According to r2SCAN+U, F9O3V4 [P1, no. 1] has an electron effective mass along [010] of 1.9 mₑ.